Simulation summary

crystal  system  functional  remark  result
SiH4 adsorbed on α-quartz SiO2(0001) with 9.7 F per nm²  coverage 0.70 per nm², intact  HSE06-D3//r2SCAN+rVV10  not checked against measurements  ΔE_ads (negative means binding) -0.19 eV
MgCp2 adsorbed on hydroxylated monoclinic HfO2(-111), with 2.3 terminal OH, 2.3 bridging OH and 2.3 H2O per nm²  coverage 0.76 per nm², intact  rev-vdW-DF2//r2SCAN+rVV10  not checked against measurements; partly dissociated, with a bond stretched by over 18%; a bond of the surface opens  ΔE_ads (negative means binding) -1.12 eV
H2S adsorbed on Si(111), with one F on each top Si atom  coverage 0.87 per nm², intact  r2SCAN+rVV10  not checked against measurements; an idealized termination  ΔE_ads (negative means binding) -0.18 eV
SiH2I2 adsorbed on Si0.5Ge0.5(100)-(2×1), with one H on each dimer atom  coverage 0.82 per nm², intact  ωB97M-V//r2SCAN+rVV10  not checked against measurements; one random arrangement of the alloy  ΔE_ads (negative means binding) -0.53 eV
NF3 adsorbed on bare Pt(111)  coverage 0.94 per nm², intact  rev-vdW-DF2  the same calculation in r2SCAN+rVV10 missed its lab check; at best metastable, as a reacted form is lower in r2SCAN+rVV10  ΔE_ads (negative means binding) -0.19 eV
H2S/β-Si3N4(10-10) with 4.5 NH2 and 4.5 NH per nm²  molecular adsorbate, areal density 0.76 nm⁻²  RPBE-D3//r2SCAN+rVV10  not checked against measurements  ΔE_ads (negative means binding) -0.47 eV
TiBr4 adsorbed at the Al-terminated γ-TiAl(110) surface  -  r2SCAN+rVV10//rev-vdW-DF2  the same calculation in rev-vdW-DF2 missed its lab check; the slab's lower magnetic state isn't used  binding energy to the surface (negative if bound) -2.56 eV; formation energy (reference species: Ti(s), HBr(g), H2(g)) -7.72 eV
CF4 adsorbate on a bare α-Al2O3(0001) slab  molecular adsorbate, areal density 0.73 nm⁻²  RPBE-D3//r2SCAN+rVV10  not checked against measurements  ΔE_ads (negative means binding) -0.21 eV
AlI3 adsorbed on Al/Ni-terminated NiAl(110) precovered with 12.8 Al per nm²  0.94 nm² cell  rev-vdW-DF2  this method missed its lab check on clean surfaces  binding energy to the surface (negative if bound) -1.89 eV
adsorbed BHBr2 on Mo(110)  -  r2SCAN+rVV10//rev-vdW-DF2  the same calculation in rev-vdW-DF2 missed its lab check; some starts fell apart, so it may be short-lived  binding energy to the surface (negative if bound) -3.04 eV; E_form (ref. HBr(g), BH3(g), H2(g)) -4.59 eV
Si(OEt)4 adsorbed on bare TiN(100)  molecular adsorbate, areal density 0.86 nm⁻²  vdW-DF2  the same calculation in r2SCAN+rVV10 missed its lab check  ΔE_ads (negative means binding) -1.30 eV
C2H6 adsorbed on Mo/Si-terminated tetragonal MoSi2(110)  -  r2SCAN+rVV10//rev-vdW-DF2  the same calculation in rev-vdW-DF2 missed its lab check  binding energy to the surface (negative if bound) -0.41 eV; formation energy (reference species: CH4(g), H2(g)) 0.40 eV
BuSH adsorbed on bare Co(0001)  molecular adsorbate, areal density 1.19 nm⁻²  vdW-DF2  the same calculation in r2SCAN+rVV10 missed its lab check; at best metastable, as a reacted form is lower in r2SCAN+rVV10  ΔE_ads (negative means binding) -0.78 eV
MoO2Cl2 on clean MgO(100)  molecular adsorbate, areal density 0.71 nm⁻²  r2SCAN+rVV10  not checked against measurements; a bond of the surface opens  ΔE_ads (negative means binding) -1.83 eV
BCl3 on an otherwise clean Cu(100) surface  molecular adsorbate, areal density 0.99 nm⁻²  r2SCAN+rVV10  this method missed its lab check  ΔE_ads (negative means binding) -1.04 eV
NH3 adsorbed on fluorinated β-Ga2O3(010) with 2.9 terminal and 8.7 bridging F per nm²  molecular adsorbate, areal density 0.73 nm⁻²  RPBE-D3//r2SCAN+rVV10  not checked against measurements; the surface is metastable, as it has a lower form; a bond of the surface opens  ΔE_ads (negative means binding) -1.80 eV
ZnEt2 adsorbed on a free monolayer of MoS2, with one top S in 16 missing  coverage 0.72 per nm², intact  ωB97M-V//r2SCAN+rVV10  not checked against measurements  ΔE_ads (negative means binding) -0.68 eV
Co(iPr-amd)2 adsorbed on Al/Co-terminated CoAl(110)  iPr-amd: N,N'-diisopropylacetamidinate  optB88-vdW//rev-vdW-DF2  the same calculation in rev-vdW-DF2 missed its lab check; the program warned about an electronic state  binding energy to the surface (negative if bound) -2.95 eV; formation energy relative to Co(s), CH4(g), NH3(g) and H2(g) 11.93 eV
atomic F adsorbed on chlorinated rutile TiO2(110), with 2.6 terminal Cl and 2.6 bridging Cl per nm²  coverage of 0.87 × 10¹⁴ cm⁻²  HSE06-D3//r2SCAN+rVV10  not checked against measurements; depends on the slab's thickness; a bond of the surface opens  ΔE_ads (negative means binding) -2.99 eV; E_ads (vs. ½ F2) -2.22 eV
C2H2/HfSi(210) (Si termination, lattice parameters b < c < a)  -  RPBE//rev-vdW-DF2  the same calculation in rev-vdW-DF2 missed its lab check  binding energy to the surface (negative if bound) -1.61 eV; formation energy (reference species: CH4(g), H2(g)) 2.92 eV
chd adsorbed on Si/Ti-terminated C54-TiSi2(131) (axes a < b < c)  chd: 1,3-cyclohexadiene  optB88-vdW//rev-vdW-DF2  the same calculation in rev-vdW-DF2 missed its lab check  binding energy to the surface (negative if bound) -1.79 eV; formation energy (reference species: CH4(g), H2(g)) 4.71 eV
SiF4 surface species on NiSi(010) with Ni and Si in the outermost layer (axis lengths b < a < c)  -  RPBE//rev-vdW-DF2  the same calculation in rev-vdW-DF2 missed its lab check  binding energy to the surface (negative if bound) 0.10 eV; E_form (ref. HF(g), SiH4(g), H2(g)) -4.54 eV
SiH2(NEt2)2 adsorbed on bare monoclinic ZrO2(-111)  molecular adsorbate, areal density 0.75 nm⁻²  RPBE-D3//r2SCAN+rVV10  not checked against measurements  ΔE_ads (negative means binding) -1.61 eV
SiCl4 on the fully Ge–Cl terminated Ge(111) surface  molecular adsorbate, areal density 0.80 nm⁻²  RPBE-D3//r2SCAN+rVV10  not checked against measurements  ΔE_ads (negative means binding) -0.26 eV
Rh(2,4-pentanedionate)3 surface species on (211)-oriented rhodium  acac: acetylacetonate  r2SCAN+rVV10//rev-vdW-DF2  the same calculation in rev-vdW-DF2 missed its lab check; the slab's lower magnetic state isn't used  binding energy to the surface (negative if bound) -3.49 eV; formation energy relative to Rh(s), CH4(g), H2O(g) and H2(g) 15.15 eV
SiH4 adsorbed on GaN(0001), with OH on three in four of the top Ga atoms and H2O on the rest  coverage 0.95 per nm², intact  HSE06-D3//r2SCAN+rVV10  not checked against measurements; the slab has an unscreened polarization field; the surface is metastable, as it has a lower form; at best metastable, as a reacted form is lower in r2SCAN+rVV10  ΔE_ads (negative means binding) -0.24 eV
atomic F adsorbed on fluorinated bixbyite In2O3(111), with 3.4 bridging F per nm²  coverage 0.56 per nm²  r2SCAN+rVV10  not checked against measurements; a self-trapped state could be lower; the gap nearly closes, so it's sensitive to the cell and method  ΔE_ads (negative means binding) -2.29 eV; E_ads (vs. ½ F2) -1.43 eV
SiF4 on the rutile SnO2(110) facet, hydroxylated with 4.7 terminal and 4.7 bridging OH per nm²  molecular adsorbate, areal density 0.78 nm⁻²  HSE06-D3//r2SCAN+rVV10  not checked against measurements; depends on the slab's thickness  ΔE_ads (negative means binding) -0.49 eV
SiHI3 adsorbed on RhSi(011) (MnP type, b < a < c setting) with Si termination  -  optB88-vdW//rev-vdW-DF2  the same calculation in rev-vdW-DF2 missed its lab check; some starts fell apart, so it may be short-lived  binding energy to the surface (negative if bound) -0.97 eV; E_form (ref. HI(g), SiH4(g), H2(g)) -3.04 eV
RuI3 adsorbed on the Al-terminated RuAl(100) surface  -  optB88-vdW//rev-vdW-DF2  the same calculation in rev-vdW-DF2 missed its lab check; some starts fell apart, so it may be short-lived  binding energy to the surface (negative if bound) -5.76 eV; formation energy (reference species: Ru(s), HI(g), H2(g)) -4.35 eV
BuNH2 adsorbed on Ru(0001), with a quarter layer of O in hcp hollows (2×2)  molecular adsorbate, areal density 0.99 nm⁻²  r2SCAN+rVV10 in VASP  not checked against measurements  ΔE_ads (negative means binding) -1.98 eV
EtOH adsorbed on hydroxylated wurtzite ZnO(10-10), with 3.0 terminal OH, 3.0 bridging OH and 3.0 H2O per nm²  molecular adsorbate, areal density 0.75 nm⁻²  ωB97M-V//r2SCAN+rVV10  not checked against measurements  ΔE_ads (negative means binding) -0.74 eV